Relaxed structures from a DFT study of the step MoCl4* → MoCl3* + Cl* (earlier: MoCl5 dissociates at its bond to Cl) on bare Al(111)

They can include metastable forms, forms that only their symmetry keeps from distorting, and reference structures, such as a clean host or a free molecule. Many lattices were held, and may come from another functional. Learned potentials proposed many of the starting structures, and made any amorphous part.

A slab (64 Al, 5 Cl and 1 Mo atoms), relaxed in r2SCAN+rVV10 with the first 32 atoms held:
70
Lattice="11.281 0 0 -5.6405 9.7696 0 0 0 20" pbc="T T F"
Al 0 1.628 4.75
Al 2.82 1.628 4.75
Al 5.64 1.628 4.75
Al 8.461 1.628 4.75
Al -1.41 4.071 4.75
Al 1.41 4.071 4.75
Al 4.23 4.071 4.75
Al 7.051 4.071 4.75
Al -2.82 6.513 4.75
Al 0 6.513 4.75
Al 2.82 6.513 4.75
Al 5.64 6.513 4.75
Al -4.23 8.956 4.75
Al -1.41 8.956 4.75
Al 1.41 8.956 4.75
Al 4.23 8.956 4.75
Al 1.41 0.814 7.053
Al 4.23 0.814 7.053
Al 7.051 0.814 7.053
Al 9.871 0.814 7.053
Al 0 3.257 7.053
Al 2.82 3.257 7.053
Al 5.64 3.257 7.053
Al 8.461 3.257 7.053
Al -1.41 5.699 7.053
Al 1.41 5.699 7.053
Al 4.23 5.699 7.053
Al 7.051 5.699 7.053
Al -2.82 8.141 7.053
Al 0 8.141 7.053
Al 2.82 8.141 7.053
Al 5.64 8.141 7.053
Al 0.041 0.009 9.253
Al 4.183 2.444 9.296
Al -0.004 4.938 9.302
Al 8.434 4.919 9.283
Al -1.454 7.334 9.328
Al 4.265 7.319 9.326
Al 0.014 9.671 9.266
Al 2.855 9.748 9.315
Al 1.389 2.434 9.399
Al -1.436 2.5 9.384
Al 7.008 2.464 9.357
Al 5.652 4.94 9.352
Al 1.439 7.272 9.38
Al -4.218 7.379 9.529
Al 2.868 0.025 9.714
Al 2.788 4.823 10.144
Al 5.32 1.203 11.533
Al -0.167 1.391 11.607
Al 8.25 1.558 11.56
Al 4.82 3.756 11.624
Al -1.515 5.627 11.55
Al 5.405 8.45 11.588
Al 1.41 8.963 11.624
Al 0.625 3.978 11.7
Al 7.411 4.245 11.719
Al 3.178 7.005 11.752
Al 2.679 2.205 11.938
Al -1.228 8.357 11.869
Al -3.751 6.992 12.279
Al 0.794 6.494 12.731
Al -1.63 3.272 13.039
Mo 2.827 4.735 12.957
Al 5.254 5.925 13.07
Cl -2.646 8.37 13.787
Cl 2.499 2.407 14.18
Cl 1.148 5.789 14.788
Cl 4.516 5.189 14.994
Cl -1.752 3.172 15.143

A slab (64 Al, 5 Cl and 1 Mo atoms), relaxed in rev-vdW-DF2 with the first 32 atoms held:
70
Lattice="11.281 0 0 -5.6405 9.7696 0 0 0 20" pbc="T T F"
Al 0 1.628 4.75
Al 2.82 1.628 4.75
Al 5.64 1.628 4.75
Al 8.461 1.628 4.75
Al -1.41 4.071 4.75
Al 1.41 4.071 4.75
Al 4.23 4.071 4.75
Al 7.051 4.071 4.75
Al -2.82 6.513 4.75
Al 0 6.513 4.75
Al 2.82 6.513 4.75
Al 5.64 6.513 4.75
Al -4.23 8.956 4.75
Al -1.41 8.956 4.75
Al 1.41 8.956 4.75
Al 4.23 8.956 4.75
Al 1.41 0.814 7.053
Al 4.23 0.814 7.053
Al 7.051 0.814 7.053
Al 9.871 0.814 7.053
Al 0 3.257 7.053
Al 2.82 3.257 7.053
Al 5.64 3.257 7.053
Al 8.461 3.257 7.053
Al -1.41 5.699 7.053
Al 1.41 5.699 7.053
Al 4.23 5.699 7.053
Al 7.051 5.699 7.053
Al -2.82 8.141 7.053
Al 0 8.141 7.053
Al 2.82 8.141 7.053
Al 5.64 8.141 7.053
Al 0.072 0.012 9.295
Al 8.425 4.908 9.336
Al -0.04 9.683 9.323
Al 2.857 9.747 9.349
Al 1.41 2.433 9.436
Al 4.167 2.389 9.353
Al -1.43 2.508 9.441
Al 7.005 2.456 9.398
Al -0.005 4.943 9.365
Al 5.622 4.925 9.415
Al 4.257 7.313 9.394
Al -1.483 7.369 9.407
Al 1.428 7.276 9.451
Al -4.225 7.37 9.579
Al 2.79 4.832 10.235
Al 2.81 0.006 10.258
Al 8.259 1.57 11.636
Al -1.529 5.621 11.635
Al 5.307 1.154 11.686
Al -0.18 1.397 11.704
Al 4.796 3.705 11.723
Al 5.41 8.483 11.691
Al 1.447 8.955 11.712
Al 0.619 3.98 11.803
Al 7.388 4.264 11.812
Al 3.209 6.996 11.877
Al -1.195 8.295 12.112
Al 2.623 2.153 12.15
Al -3.744 7.045 12.403
Al 0.802 6.489 12.869
Mo 2.823 4.711 13.078
Al -1.655 3.287 13.164
Al 5.289 5.878 13.179
Cl -2.613 8.264 14.068
Cl 2.454 2.431 14.389
Cl 1.19 5.766 14.935
Cl 4.528 5.117 15.106
Cl -1.814 3.198 15.284

A slab (64 Al, 5 Cl and 1 Mo atoms), relaxed in PBEsol with the first 32 atoms held:
70
Lattice="11.281 0 0 -5.6405 9.7696 0 0 0 20" pbc="T T F"
Al 0 1.628 4.75
Al 2.82 1.628 4.75
Al 5.64 1.628 4.75
Al 8.461 1.628 4.75
Al -1.41 4.071 4.75
Al 1.41 4.071 4.75
Al 4.23 4.071 4.75
Al 7.051 4.071 4.75
Al -2.82 6.513 4.75
Al 0 6.513 4.75
Al 2.82 6.513 4.75
Al 5.64 6.513 4.75
Al -4.23 8.956 4.75
Al -1.41 8.956 4.75
Al 1.41 8.956 4.75
Al 4.23 8.956 4.75
Al 1.41 0.814 7.053
Al 4.23 0.814 7.053
Al 7.051 0.814 7.053
Al 9.871 0.814 7.053
Al 0 3.257 7.053
Al 2.82 3.257 7.053
Al 5.64 3.257 7.053
Al 8.461 3.257 7.053
Al -1.41 5.699 7.053
Al 1.41 5.699 7.053
Al 4.23 5.699 7.053
Al 7.051 5.699 7.053
Al -2.82 8.141 7.053
Al 0 8.141 7.053
Al 2.82 8.141 7.053
Al 5.64 8.141 7.053
Al 0.062 0.017 9.271
Al 4.17 2.39 9.328
Al 0.001 4.938 9.333
Al 8.429 4.912 9.311
Al 4.259 7.32 9.35
Al -0.028 9.675 9.299
Al 2.861 9.745 9.337
Al 1.404 2.432 9.415
Al -1.434 2.515 9.428
Al 6.999 2.458 9.387
Al 5.634 4.935 9.386
Al 1.426 7.272 9.427
Al -1.478 7.357 9.379
Al -4.225 7.373 9.511
Al 2.814 0.005 10.16
Al 2.8 4.83 10.172
Al 5.34 1.174 11.619
Al 8.28 1.566 11.595
Al -1.496 5.604 11.584
Al 5.424 8.47 11.626
Al -0.144 1.388 11.652
Al 4.819 3.716 11.658
Al 1.456 8.96 11.66
Al 0.65 3.965 11.751
Al 7.41 4.267 11.768
Al 3.216 6.999 11.796
Al -1.172 8.308 12.011
Al 2.67 2.173 12.056
Al -3.697 7.052 12.268
Al 0.826 6.48 12.753
Mo 2.85 4.727 12.995
Al 5.309 5.905 13.043
Al -1.624 3.281 13.095
Cl -2.587 8.256 13.938
Cl 2.513 2.478 14.287
Cl 1.233 5.759 14.811
Cl 4.534 5.177 14.973
Cl -1.76 3.144 15.203
